## cubic Ti₂C
r²SCAN results
density: 4.47 g/cm³
energy above competing phases: 5 meV/atom
cohesive energy: 6.41 eV/atom
states at Fermi level: 0.38 per eV per atom

## BiInSe3 in P321
r²SCAN+rVV10 results
density: 6.57 g/cm³
energy above competing phases: 18 meV/atom
cohesive energy: 3.20 eV/atom

## triclinic BiHf₇O₁₆ in P1
r²SCAN results
density: 10.36 g/cm³
energy above competing phases: 53 meV/atom
cohesive energy: 7.26 eV/atom

## monoclinic LiSr₃AlSb₂Se₂ in P2/m
r²SCAN results
density: 4.40 g/cm³
energy above competing phases: 5 meV/atom
cohesive energy: 3.80 eV/atom

## monoclinic RaSr₂(O₂)₃ in C2/m
r²SCAN results
density: 6.00 g/cm³
energy above competing phases: 25 meV/atom
cohesive energy: 4.48 eV/atom

## orthorhombic PbIn₁₆Se₇S₁₆ in Cmm2
HSEsol results
density: 4.31 g/cm³

## Mg3Ni20B6 in Fm-3m
r²SCAN results
density: 7.60 g/cm³
energy above competing phases: -10 meV/atom
cohesive energy: 4.96 eV/atom
states at Fermi level: 0.46 per eV per atom

## Zr6ReZn5 in Cmmm
r²SCAN results
density: 8.01 g/cm³
energy above competing phases: -1 meV/atom
cohesive energy: 4.42 eV/atom
states at Fermi level: 0.53 per eV per atom